| Crystal | Space group | System | Functional | Remark | Highest-frequency Γ mode without LO–TO splitting [1/cm] |
|---|---|---|---|---|---|
| Cu2Br3Cl | No. 6 | - | r2SCAN+D3(BJ) | doubtful; without LO-TO splitting | 284 |
| Nb2Pt | No. 140 | at 3 GPa | HSE06 | without LO-TO splitting | 281 |
| pentacopper silicide | No. 155 | at the lattice parameters of Cu5Ge | HSE06 | without LO-TO splitting | 238 |
| Y2PtAg | Fm-3m | - | GGA-PBEsol | without LO-TO splitting | 170 |
| ScTiCu | No. 129 | - | PET-OMAD-S (machine-learned potential) | without LO-TO splitting | 288 |
| PdAl2 | No. 225 | (001) plane strained biaxially by +3.6% | MEAM (force field) | without LO-TO splitting | 359 |
| TiCoSi | No. 189 | - | HSE06 | without LO-TO splitting | 465 |
| Ba2SrSeO6 | No. 225 | - | PET-OMAD-S (machine-learned potential) | without LO-TO splitting | 712 |
| CrFe2Pd2 | I4/mmm | at 3 GPa | r²SCAN | doubtful; without LO-TO splitting | 261 |
| BaSr2O3 | No. 71 | - | Hartree-Fock+SOC | without LO-TO splitting | 371 |
| Mg2AgZn2Hg | No. 12 | - | GGA-PBEsol | without LO-TO splitting | 257 |
| HfZr2N | No. 5 | - | GGA-PBEsol | without LO-TO splitting | 521 |